| Crystal | Symmetry | Functional | Remark | Cell volume per atom [Å3/atom] |
|---|---|---|---|---|
| AcGaF₆ | R-3m | PBEsol | - | 12.7 |
| Al4Se5S | Cm | PET-MAD-S 1.6 (machine-learned potential) | - | 24.8 |
| Cu₅Au₃In | Imm2 | SOGGA | - | 14.2 |
| ordered CsTiTe₁.₅Se₀.₅ | P1 | HSE06 | - | 41.9 |
| Ti3MoRh2 | P-3m1 | r2SCAN | - | 14.9 |
| Zn₅CdSnO₈ | Immm | PBEsol | - | 11.2 |
| Ca₃LaPt₂Si₂ | Pm | PBEsol | - | 24.0 |
| ScGe3 | Cmcm | r2SCAN | - | 18.5 |
| Ba₄S₃O | P-43m | HSE06 | - | 37.8 |
| Mn₂Fe₂Ni₃ | Imm2 | PBEsol | doubtful | 10.3 |
| V2MoGe2 | P4/mbm | HSE06 | - | 14.1 |
| BaSI | C2/m | PBEsol | - | 34.9 |